{"compound": "intermetallic TiIr4Ga3", "space_group": "Pmma, no. 51", "method": "r2SCAN", "density of electronic states at εF [per eV per atom]": 0.40}
{"compound": "Ba2SnTe2F2", "space_group": "P-4m2", "method": "r2SCAN+rVV10", "principal EFG component Vzz at the Ba site [×10²¹ V/m²]": 6.08, "Ba quadrupolar asymmetry parameter ηQ": 0.18, "Ba quadrupolar coupling constant CQ (absolute value) [MHz]": 34.7, "highest NQR transition frequency for Ba [MHz]": 17.5, "principal EFG component Vzz at the Sn site [×10²¹ V/m²]": -3.51, "Sn quadrupolar asymmetry parameter ηQ": 0.00}
{"compound": "intermetallic SrPd4Sn2", "space_group": "I4/mcm, no. 140", "method": "r2SCAN", "λ_dip (reflectance) [nm]": 450, "reflectance at the local minimum of the reflection spectrum [%]": 34}
{"compound": "strontium", "space_group": "P63/mmc, no. 194", "method": "r2SCAN", "R(450 nm) [%]": 60, "R(550 nm) [%]": 64, "R(633 nm) [%]": 66, "R(650 nm) [%]": 65}
{"compound": "intermetallic Ti3Rh5", "space_group": "Pbam, no. 55", "method": "r2SCAN", "average QTAIM atomic volume of Ti [Å³]": 9.0, "average QTAIM atomic volume of Rh [Å³]": 17.6}
{"compound": "gold antimonide (Au3Sb)", "space_group": "Pnma, no. 62", "method": "r2SCAN", "real dielectric function ε1(633 nm)": -18, "optical dielectric constant (imaginary part, 633 nm)": 24}
{"compound": "TiCo3Al2", "space_group": "Cmmm", "method": "r2SCAN", "G [GPa]": 119, "Young's modulus [GPa]": 290, "Poisson coefficient": 0.22, "crystal density [g/cm³]": 6.40, "bulk modulus of elasticity [GPa]": 173, "universal anisotropy": 0.15}
{"compound": "CaCl6Cs2Ge", "space_group": "Fm-3m, no. 225", "method": "r2SCAN+rVV10", "formation energy [eV per atom]": -2.12}